Calculated properties

When a neutral sulfur vacancy defect (site 2 of 4) in NbW2MoS8 in No. 187 (36-atom supercell, elemental reference states) is calculated with SevenNet-l3i5 (machine-learned potential) (remark: doubtful: it includes the strain energy of another functional's geometry), the defect formation enthalpy ΔHf is 1.43 eV. We ran LDA on a neutral S vacancy in HfSTe in P3m1 (27-atom cell, from the pure elements) (remark: doubtful: it includes the strain energy of another functional's geometry) and found that its defect formation enthalpy ΔHf is 4.29 eV. We ran PET-OMat-S+D3(BJ) (machine-learned potential) on a neutral Sb vacancy (site 2 of 3) in BiSb3S2Te4 in Cm (30-atom cell, from the pure elements) and found that its defect formation enthalpy ΔHf is 1.86 eV. We ran PBEsol on a neutral Se-on-Pt antisite (site 2 of 2) in PtPdSe2S2 in P-1 (24-atom cell, from the pure elements) (remark: doubtful: it includes the strain energy of another functional's geometry) and found that its defect formation enthalpy ΔHf is 1.41 eV. When a neutral Cu interstitial in β-Ge3N4 in P63/m (28-atom cell, N-rich) is calculated with SevenNet-l3i5+D3(BJ) (machine-learned potential), the defect formation enthalpy ΔHf is 2.10 eV. We ran PET-OMAD-S (machine-learned potential) on a neutral gallium vacancy defect (next to 2 As and 2 Sb) in Ga2AlAsSb2 in No. 44 (30-atom supercell, elemental reference states) and found that its defect formation enthalpy ΔHf is 2.19 eV. We ran PBEsol on a neutral tantalum-on-molybdenum antisite defect in TaWMoP3 in No. 156 (24-atom supercell, elemental reference states) and found that its defect formation enthalpy ΔHf is -0.54 eV. We ran PBEsol on a neutral nitrogen vacancy defect (site 3 of 3) in Ga5AlN6 in No. 157 (36-atom supercell, elemental reference states) and found that its defect formation enthalpy ΔHf is 4.37 eV.